Calculated properties

[r2SCAN+rVV10] amorphous InGaZnO4 with 6.9 OH per nm², surface Ga atom (bonded to 4 O; 4.7 Å below the adsorbate-free surface's top heavy atom) beside the adsorbed product of the step O-Sn(OMe)3* + H2O → O-Sn(OH)(OMe)2* + MeOH (earlier: Sn(OMe)4 monomer binds at O-H and loses OMe as MeOH), coverage 0.86 per nm² (remark: one small patch, and a learned potential made the glass; the surface is metastable, as it has a lower form; the product may have lower forms): minimum bond distance r_min(Ga–O) = 1.86 Å, Ga-O bond length (max) = 1.88 Å